Computed values

| crystal | space group | functional | result |
|---|---|---|---|
| Ti2NiB3 | No. 47 | a learned potential, on a structure that the potential relaxed and DFT didn't | volume after relaxation with a machine-learning interatomic potential instead of DFT 9.44 Å3/atom; MLIP formation energy (MLIP-relaxed structure, no DFT relaxation) -0.867 eV atom⁻¹; ML-potential decomposition energy (negative if stable, structure relaxed by the potential and not by DFT) 24 meV/atom |
| ZrNbFe4Sn2(102) surface | No. 123 | r2SCAN+rVV10 | specific surface energy 1.99 J m-2 |
| Cu10In4Ga5AlS20 | No. 82 | DFT-r2SCAN | formation energy -0.70 eV atom⁻¹ |
| In2RuO5 | No. 12 | DFT-r2SCAN | D_calc 6.75 g/cm³; E_compound − E_competing phases 132 meV/atom; atomisation energy per atom 4.63 eV atom⁻¹ |